Computed values

HSE06 on r²SCAN+rVV10 geometries run on zinc blende GaN with Be on 12.5% of the cation sites and Sn on 12.5% of the cation sites, stress-free, one quasi-random Ga36Be6Sn6N48 cell (remark: not checked against measurements) finished: highest filled level relative to the wurtzite phase's (aligned at the anions) = -0.23 eV, lowest empty level relative to the wurtzite phase's (aligned at the anions) = -0.02 eV
HSE06 on r²SCAN+rVV10 geometries run on rock salt GaN with Li on 2.08% of the cation sites and Hf on 4.17% of the cation sites, stress-free, one quasi-random Ga45Hf2LiN48 cell (remark: not checked against measurements) finished: highest filled level relative to the wurtzite phase's (aligned at the anions) = -0.22 eV, lowest empty level relative to the wurtzite phase's (aligned at the anions) = -1.18 eV
HSE06 on r²SCAN+rVV10 geometries run on cubic zinc-blende AlN with 37.5% of the cations substituted by Mg and 12.5% by Mo, fully relaxed, single Al24Mg18Mo6N48 SQS (remark: not checked against measurements; an electronic state is unsure) finished: highest filled level relative to the wurtzite phase's (aligned at the anions) = -0.07 eV, lowest empty level relative to the wurtzite phase's (aligned at the anions) = 0.73 eV
HSE06 on r²SCAN+rVV10 geometries run on La-substituted Zn0.67Mg0.33O in the zinc blende structure, 12.5% of cation sites, charge-balanced by empty cation sites (6.25% of cation sites), fully relaxed, single Zn23Mg16La6O48 SQS (remark: not checked against measurements) finished: highest filled level relative to the wurtzite phase's (aligned at the anions) = -0.32 eV, lowest empty level relative to the wurtzite phase's (aligned at the anions) = -0.03 eV